{"formula": "Ge–N bond breaking by HF(aq) aided by H3O⁺(aq) at an oxidized germanium nitride surface (cluster model: Ge(OH)3-NHGe(OH)3)", "case": "explicit solvation by 3 extra waters, 1 molar etchant in preassociated form, associative channel", "xc": "ωB97M-V/C-PCM//B3LYP-D4", "remark": "this method missed its lab check", "ΔGRC relative to isolated reactants (T = 25 °C) [kJ/mol]": 26.4, "ΔG of TS1 for Ge-F bond formation at 25 °C with respect to the separate reactants [kJ/mol]": 22.8, "Gibbs free energy of the intermediate (adduct) relative to the separated reactants at 25 °C [kJ/mol]": -21.8, "G_rel(TS2) at 25 °C (Ge–N bond rupture, isolated reactants = 0) [kJ/mol]": 1.2, "G(product complex) − G(separated reactants) at 25 °C [kJ/mol]": -47.5}